Computed values

Ge2CN4 in Pc
functional: DFT-r2SCAN
B0: 55 GPa

Te2Cl in Cm
functional: r2SCAN+rVV10
mean atomic volume: 31.4 Å3/atom